formula; symmetry; system; functional; remark; result
α-quartz silicon dioxide; No. 154; As substituting for Si (As_Si), charge 0, spin 1/2, about C2 symmetry; DD-PBE0 on HSE06 geometries; this charge is never the stable one; "net spin on all the As atoms 0.41 electrons; net spin on all the O atoms 0.58 electrons; net spin on all the Si atoms 0.01 electrons"
zinc-blende gallium(III) arsenide; No. 216; Ga-on-As antisite (Ga_As), charge -1, spin 1/2, about C3v symmetry; DD-PBE0 on HSE06 geometries; -; "net spin on all the As atoms 0.42 electrons; net spin on all the Ga atoms 0.58 electrons"